DFT results

We ran DFT-r2SCAN on orthorhombic Zn2Co4Mn in No. 65 and found that its colour CIELAB (L*) is 82, its colour CIELAB (a*) is 0.00, its colour CIELAB (b*) is 6 and its colour CIELAB (C*) is 6.
We ran DFT-HSE06 on hexagonal CsNiBr3 (caesium nickel bromide) in No. 194 and found that its theoretical band gap is 3.68 eV.
When monoclinic WBiSbO6 in No. 5 is calculated with DFT-r2SCAN, the electrons per atom (filled shells, Sb 5s) is 1.6, the band centre from the valence band top (filled shells, Sb 5s) is -5.56 eV, the electrons per atom (filled shells, Sb 5p) is 1.5, the band centre from the valence band top (filled shells, Sb 5p) is -3.36 eV, the electrons per atom (filled shells, O 2p) is 4.9 and the band centre from the valence band top (filled shells, O 2p) is -3.08 eV.
When CaFe2O4-type La2BaO4 is calculated with r²SCAN shifted to the HSE06 gap, the onset of direct absorption at 1 per μm is 5.01 eV, the theoretical onset above band gap is 0.47 eV, the onset of direct absorption at 10 per μm is 5.65 eV, the direct absorption at 589 nm is 0.00 per μm and the efficiency of an ideal solar cell 0.5 μm thick by direct absorption is 0.0 %.
When orthorhombic TaS2Br in No. 63 is calculated with r²SCAN+rVV10, the theoretical least direct gap with spin-orbit coupling is 0.62 eV.
When trigonal DyLiTe2 in No. 164 is calculated with r²SCAN+rVV10, the formation energy is -1.53 eV per atom.
When triclinic RhSi3P3 in No. 1 is calculated with DFT-r2SCAN, the energy above hull is 115 meV/atom, the cohesive energy is 4.61 eV/atom and the density is 3.99 g/cm³.
We ran DFT-r2SCAN on YAg2Al in Fm-3m and found that its nearest neighbours (Ag–Al) is 2.94 Å and its nearest neighbours (Y–Ag) is 2.94 Å.